| formula | system | functional | remark | result |
|---|---|---|---|---|
| gas-phase reaction NH2CH2CH2NH2 → CH2CH2NH2 + NH2 | - | ωB97M(2)//PBE0-D3(BJ) | not checked against measurements | reaction enthalpy at 298 K 368.6 kJ/mol |
| gas-phase reaction CoCp(CO) + C6H5OH → CoH(OC6H5)Cp(CO) | second reactant: a molecular model of a phenolic hydroxyl; surface modeled: an oxidised carbon mask, or a resist | r2SCAN-D4//ωB97X-D3(BJ) | not checked against measurements | enthalpy of reaction at 298 K -24.7 kJ/mol |
| gas-phase reaction ZrCp(NMe2)3 + H2O → Zr(NMe2)3(OH) + CpH | - | r2SCAN-D4//PBE0-D3(BJ) | not checked against measurements | reaction enthalpy at 298 K 20.0 kJ/mol |
| gas-phase oxidative addition Ir(EtCp) + H2 → IrH2(EtCp) | - | PBE0-D3(BJ)//ωB97X-D3(BJ) | the same calculation in ωB97M-V missed its lab check on transition metals' reaction enthalpies; strong spin-orbit coupling is left out | enthalpy of reaction at 298 K -263.8 kJ/mol |
| gas-phase reaction HfCpCl3 + SiH3OH → Hf(OSiH3)Cl3 + CpH | second reactant: a molecular model of a lone silanol, in its smallest model; surface modeled: silica | CCSD(T)//ωB97X-D3(BJ) | not checked against measurements | enthalpy of reaction at 298 K 4.7 kJ/mol |
| gas-phase reaction Si(iBu)(OMe)3 → SiH(OMe)3 + Me2C=CH2 | - | ωB97M-V//PBE0-D3(BJ) | not checked against measurements | reaction enthalpy at 298 K 119.7 kJ/mol; reaction free energy at 298 K and 1 bar 64 kJ/mol; reaction free energy at 500 K and 1 bar 25 kJ/mol; reaction free energy at 700 K and 1 bar -14 kJ/mol |
| gas-phase reaction Ti(vinyl)(NMe2)3 → TiH(NMe2)3 + C2H2 | - | PBE0-D3(BJ) | not checked against measurements | reaction enthalpy at 298 K 201.1 kJ/mol; entropy of reaction, ΔS_rxn (T = 298 K, P = 1 bar) 134 J/(mol K) |
| TaI₅ + CH₃OH → Ta(CH₃O)I₄ + HI (gas-phase protonolysis) | - | ωB97M-V//ωB97X-D3(BJ) | this method missed its lab check on transition metals' reaction enthalpies | enthalpy of reaction at 298 K -67.0 kJ/mol; ΔG of reaction at 100 °C and 1 bar -66.9 kJ/mol; ΔG of reaction at 200 °C and 1 bar -66.8 kJ/mol; ΔG of reaction at 300 °C and 1 bar -66.9 kJ/mol; ΔG of reaction at 400 °C and 1 bar -67.0 kJ/mol |
| the gas-phase silylation BBr3 + Si2H6 → BBr2SiH3 + SiH3Br | - | PBE0-D3(BJ)//ωB97X-D3(BJ) | not checked against measurements | enthalpy of reaction at 298 K -4.2 kJ/mol |
| the gas-phase ligand exchange Al(C2H5)3 + BH3 → AlH(C2H5)2 + BH2CH2CH3 | - | CCSD(T)//ωB97X-D3(BJ) | not checked against measurements | enthalpy of reaction at 298 K -17.7 kJ/mol |
| gas-phase reaction NbEt5 → NbHEt4 + C2H4 | - | ωB97M(2)//PBE0-D3(BJ) | not checked against measurements | reaction enthalpy at 298 K 103.5 kJ/mol |
| gas-phase reaction Sc(iPr-amd)3 + H2O → Sc(OH)(iPr-amd)2 + HiPr-amd | iPr-amd: N,N'-diisopropylacetamidinato | PBE0-D3(BJ) | not checked against measurements | reaction enthalpy at 298 K 28.2 kJ/mol; entropy of reaction, ΔS_rxn (T = 298 K, P = 1 bar) 94 J/(mol K) |
| the gas-phase reaction MoO2Cl2 + SiH4 → MoO2HCl + SiH3Cl | - | ωB97M(2)//PBE0-D3(BJ) | not checked against measurements | reaction enthalpy at 298 K 50.6 kJ/mol |
| the gas-phase silylation Si(CH3)4 + Si2H6 → CH3Si(CH3)2SiH3 + SiH3CH3 | - | CCSD(T)//ωB97X-D3(BJ) | not checked against measurements | enthalpy of reaction at 298 K 9.0 kJ/mol |
| gas-phase reaction Al(CH3)3 + cyclo[OSiH2OSiH2OSiH2OSiH2] → Al(OSiH2OSiH2OSiH2OSiH2CH3)(CH3)2 | second reactant: a molecular model of a siloxane ring of four Si; surface modeled: silica | ωB97M-V//ωB97X-D3(BJ) | not checked against measurements; the new group bends back onto the metal, which a surface may not allow | enthalpy of reaction at 298 K -123.5 kJ/mol; ΔG of reaction at 100 °C and 1 bar -56.6 kJ/mol; ΔG of reaction at 200 °C and 1 bar -39.2 kJ/mol; ΔG of reaction at 300 °C and 1 bar -22.2 kJ/mol; ΔG of reaction at 400 °C and 1 bar -5.5 kJ/mol |
| gas-phase reaction Nb(NMe2)5 + H2 → NbH(NMe2)4 + HNMe2 | - | ωB97M-V//PBE0-D3(BJ) | not checked against measurements | reaction enthalpy at 298 K 48.2 kJ/mol; reaction free energy at 298 K and 1 bar 22 kJ/mol; reaction free energy at 500 K and 1 bar 6 kJ/mol; reaction free energy at 700 K and 1 bar -8 kJ/mol |
| gas-phase reaction NbO(OtBu)3 → NbO(OH)(OtBu)2 + Me2C=CH2 | - | CCSD(T)//PBE0-D3(BJ) | not checked against measurements | reaction enthalpy at 298 K 78.7 kJ/mol |
| the gas-phase reaction TaCl5 + HF → TaFCl4 + HCl | - | ωB97M-V//PBE0-D3(BJ) | - | reaction enthalpy at 298 K -35.8 kJ/mol; reaction free energy at 298 K and 1 bar -39 kJ/mol; reaction free energy at 500 K and 1 bar -41 kJ/mol; reaction free energy at 700 K and 1 bar -43 kJ/mol |
| gas-phase reaction Cd(OiPr)2 → CdH(OiPr) + Me2CO | - | CCSD(T)//PBE0-D3(BJ) | not checked against measurements | reaction enthalpy at 298 K 45.2 kJ/mol |
| gas-phase reaction Zr(iPr)Cl3 → ZrHCl3 + propene | - | r2SCAN-D4//PBE0-D3(BJ) | not checked against measurements | reaction enthalpy at 298 K 134.5 kJ/mol |
| gas-phase reaction BHCl2 → BHCl + Cl | - | r2SCAN-D4//PBE0-D3(BJ) | not checked against measurements | reaction enthalpy at 298 K 498.5 kJ/mol |
| gas-phase reaction Mg(NEtMe)2 → Mg(NHMe)(NEtMe) + C2H4 | - | PBE0-D3(BJ) | not checked against measurements | reaction enthalpy at 298 K 101.9 kJ/mol; entropy of reaction, ΔS_rxn (T = 298 K, P = 1 bar) 181 J/(mol K) |
| gas-phase reaction Zr(MeCp)2Me(OMe) + H2O → Zr(MeCp)2(OH)(OMe) + CH4 | - | ωB97M(2)//PBE0-D3(BJ) | not checked against measurements | reaction enthalpy at 298 K -145.8 kJ/mol |
| the gas-phase reaction Ru(chd)(CO)3 → Ru(CO)3 + chd | chd: 1,3-cyclohexadiene | optB88-vdW//PBE0-D3(BJ) | not checked against measurements | reaction enthalpy at 298 K 249.3 kJ/mol |
| gas-phase reaction Al(N(CH3)2)(C2H5)2 → AlH(N(CH3)2)(C2H5) + C2H4 | - | PBE0-D3(BJ) | the same calculation in ωB97M-V missed its lab check | reaction enthalpy at 298 K 130.7 kJ/mol; ΔS_reaction (T = 298 K, P = 1 bar) 147 J/(mol K) |
| gas-phase oxidative addition Rh(MeCp) + H2O → RhH(MeCp)(OH) | - | ωB97M-V//ωB97X-D3(BJ) | this method missed its lab check on transition metals' reaction enthalpies | enthalpy of reaction at 298 K -97.8 kJ/mol; ΔG of reaction at 100 °C and 1 bar -37.1 kJ/mol; ΔG of reaction at 200 °C and 1 bar -20.5 kJ/mol; ΔG of reaction at 300 °C and 1 bar -4.1 kJ/mol; ΔG of reaction at 400 °C and 1 bar 12.2 kJ/mol |
| the gas-phase reaction Ti(vinyl)Cl3 → TiHCl3 + C2H2 | - | r2SCAN-D4//PBE0-D3(BJ) | not checked against measurements | reaction enthalpy at 298 K 210.8 kJ/mol |
| vapor-phase oxidative addition (OA) step Ru(C₆H₆) + SiH₂Cl₂ → Ru(SiH₂Cl)(C₆H₆)Cl | - | CCSD(T)//ωB97X-D3(BJ) (ωB97X-V for some structures) | the same calculation in ωB97M-V missed its lab check on transition metals' reaction enthalpies | enthalpy of reaction at 298 K -212.8 kJ/mol |
| gas-phase reaction AlH2(dmap) → AlH(dmap) + H | dmap: 1-dimethylamino-2-propoxide | r2SCAN+rVV10//PBE0-D3(BJ) | not checked against measurements | reaction enthalpy at 298 K 353.2 kJ/mol |
| gas-phase reaction Al(EtCp)Cl2 → Al(cyclo[C(CH2)CHCHCHCH])Cl2 + CH3 | - | RPBE//PBE0-D3(BJ) | not checked against measurements | reaction enthalpy at 298 K 271.3 kJ/mol |
| the gas-phase abstraction MoO2Br2 + CH3 → MoO2Br + CH3Br | - | r2SCAN-D4//ωB97X-D3(BJ) | the same calculation in ωB97M-V missed its lab check on transition metals' reaction enthalpies | enthalpy of reaction at 298 K 89.0 kJ/mol |
| gas-phase reaction Zn(NMe2)2 → ZnH(NMe2) + MeN=CH2 | - | PBE0-D3(BJ) | not checked against measurements | reaction enthalpy at 298 K 102.3 kJ/mol; entropy of reaction, ΔS_rxn (T = 298 K, P = 1 bar) 167 J/(mol K) |